PBEsol run on K₂AgCuTe₂ in #187 finished: harmonic mean of the directional hole effective masses = 0.131 m0, Voigt–Reuss–Hill shear modulus = 17.47 GPa, E_VRH = 43.85 GPa, elastic stiffness c11 = 84.64 GPa, elastic stiffness c12 = 37.98 GPa
r2SCAN run on MnCoPd₂Ni₂ in #10 finished: calculated bandgap = 0.0 eV
PBEsol run on Rb₂PbHfSe₄ in #10 (remark: without LO-TO splitting) finished: highest Γ-point phonon frequency = 180 cm⁻¹
r2SCAN+D3(BJ) run on TaWV2Se8 in Imm2, spins ferromagnetic finished: cell parameter a = 3.361 Å, lattice constant b = 25.39 Å, cell length c = 5.825 Å, density = 7.339 g cm⁻³, mean nearest-neighbor separation = 2.519 Å
LDA run on WTi₂S₂Te₄ in #156, lattice fixed to that of WMo₂S₂Te₄ finished: calculated bandgap = 0.0 eV
HLE16 run on W₃S₂Se₄ in #156, +1.5% strain along the [11-20] axis, no transverse cell relaxation finished: harmonic mean of the directional hole effective masses = 0.802 m0
MACE-MPA-0 (machine-learned potential) run on LaCdGa2Al4 in P4/mmm (remark: doubtful: it relaxed to a cell whose proportions differ from the given one's by over 8%) finished: formation energy = -0.2 eV/atom
PBEsol run on TaMoCo₅Pt in #123 finished: bulk elastic modulus = 280 GPa
r2SCAN run on BaScCoO₆ in #149, lattice fixed to that of BaScIrO₆ finished: magnetization M = 0.4 μ_B/atom
r2SCAN run on Ni₂SiO₄ spinel, +1% biaxial strain parallel to (001) finished: calculated bandgap = 2.3 eV
MACE-MPA-0 (machine-learned potential) run on Sc6WO12 in R-3, +2% uniaxial strain along [1-100], other dimensions held finished: strain energy = 3.618 meV atom⁻¹, tension-positive uniaxial stress = 4.854 GPa
PBEsol run on ordered Au₂Cd₀.₅Hg₀.₅Br₄ in #38, lattice fixed to that of Ag₄CdHgBr₈ finished: calculated smallest direct gap = 0.829 eV
N12 run on Ta₄ZrC₄ in #87 finished: calculated bandgap = 0.0 eV
r2SCAN run on MgZnInAl₂ in #107 finished: density of states N(E) averaged over approximately EF ± 0.2 eV = 0.235 states/eV per atom
LAK run on Al₆NP₃As₂ in #6 (remark: doubtful: it includes the strain energy of another functional's geometry) finished: formation energy = -0.7 eV/atom
PBEsol run on Sc2Hf5ZrN8 in I4/mmm, at 6 GPa finished: cell volume per atom = 11 Å^3/atom